Computed values

Crystal & Symmetry & System & Functional & Remark & Valence band maximum below the vacuum level [eV] \\
\hline
AgCuGa2Se4 & I-4 & (101) surface, ending in Se over Ga, Se and Ga, from the bulk band edges & DFT-r2SCAN & - & 5.35 \\
Ag₂S₂O₇ & P1̄ & (010) surface plane, terminated by O over O, from the bulk band edges & DFT-HSE06 & - & 8.28 \\
C₁₀H₁₈N₂O₇ & Pc & (010) surface plane, terminated by H (out of CHO) over O (out of CO), HO (out of H₂O), H (out of H₂O), CH, C (out of CO), CO (out of CHO) and C, from the bulk band edges & r2SCAN+rVV10 & - & 6.91 \\
MgSiP₂ & Pna2₁ & (100) surface plane, terminated by P over Mg, from the bulk band edges & DFT-HSE06 & - & 5.99 \\
CaTi2O4-type Al₂MgO₄ & - & (001) surface plane, terminated by a half-occupied layer of O over Al, from the bulk band edges & DFT-r2SCAN & - & 7.57 \\
YScS3 & Pnma & (121) surface, ending in S over 2 S, S and S, from the bulk band edges & DFT-HSE06 & - & 6.67 \\
NaNbN2 & R-3m & (0001) surface, ending in half a plane of Na over N, from the bulk band edges & DFT-HSE06 & The ionisation energy lies outside the usual range, so it may be wrong & 1.41 \\
ordered CdTe₀.₂₅Se₀.₇₅ & P4̄3m & (210) surface plane, terminated by a half-occupied layer of Se over Cd, Te (out of TeSe) and Cd, from the bulk band edges & r2SCAN+rVV10 & - & 6.36 \\